Calculated properties

crystal & symmetry & method & remark & formation energy from the elements [eV/atom] & measured \\
\hline
cubic Sn$_{2}$HfTiO$_{6}$ & Fm$\bar{3}$m & PBEsol & - & -2.42 & - \\
monoclinic HfSnO$_{4}$ & P2/c & PBE & - & -2.53 & - \\
rhombohedral AgBiS$_{2}$ & R$\bar{3}$m & SCAN & doubtful: it includes the strain energy of another functional's geometry & -0.23 & AgBiS2 (phase not stated): formation enthalpy = -118.6 kJ/mol (298 K, EMF) \\
trigonal Pd$_{2}$Mg$_{3}$ & P$\bar{3}$m1 & PBEsol & - & -0.51 & - \\
tetragonal Sr$_{2}$PtO$_{2}$S$_{2}$ & I4/mmm & MACE-MPA-0 (machine-learned potential) & - & -1.47 & - \\
hexagonal ThIrZn & P$\bar{6}$2m & LDA & doubtful: it includes the strain energy of another functional's geometry & -0.70 & - \\
orthorhombic Lu$_{2}$SiGe & Pmn2$_{1}$ & LDA & - & -0.89 & - \\
orthorhombic KPdNiF$_{5}$ & Imma & PBE+U & - & -2.25 & - \\